hybrid DFT (HSE06) run on Cs4SnF6 (space group #5) finished: calculated Eg^dir = 5.31 eV
hybrid DFT (HSE06) run on AgNiCl4 (space group #10) finished: Eg^HSE06 = 0.92 eV
DFT (r2SCAN) run on GdSnGe (space group #63) finished: magnetization M = 0.0 μB per atom
r2SCAN+U run on Co3F10 (space group P-1) finished: magnetization M = 0.2 μB per atom
DFT (PBE) run on HfSi2C3 (space group #160) finished: ρ_calc = 6.42 g/cm^3, energy relative to competing phases = 356 meV atom⁻¹, E_coh per atom = 6.60 eV per atom
DFT (PBE) run on VP2O7 (space group Ama2) finished: enthalpy of formation = -1.9 eV per atom
DFT (r2SCAN) run on Sr2CaAs2 (space group #36) finished: cell volume per atom = 32 Å3/atom
DFT (PBE) run on Li2MnCrS4 (space group #7) finished: cell volume per atom = 20 Å3/atom
DFT (r2SCAN) run on Li6Mn2O5 (space group #71) finished: enthalpy of formation = -1.9 eV per atom
r2SCAN+rVV10 run on RbAsCl6 (space group #166) finished: ρ_calc = 2.92 g/cm^3, E_coh per atom = 2.57 eV per atom
DFT (r2SCAN) run on BiPt2ScO8 (space group C2/m) finished: magnetization M = 0.0 μB per atom
DFT (r2SCAN) run on Ra2YTaO6 (space group #225) finished: ρ_calc = 8.73 g/cm^3, energy relative to competing phases = -91 meV atom⁻¹, E_coh per atom = 6.62 eV per atom
DFT (r2SCAN) run on Ti3WC (space group #221) finished: enthalpy of formation = -0.2 eV per atom
hybrid DFT (HSE06) run on ordered Cs0.4Na0.2Li0.4I (space group #12) finished: calculated Eg^dir = 4.99 eV
r2SCANh run on chalcopyrite Ga0.5Al0.5As (space group #122) finished: cell volume per atom = 23 Å3/atom
DFT (r2SCAN) run on Rb2NaCrI6 (space group P-3m1) finished: magnetization M = 0.0 μB per atom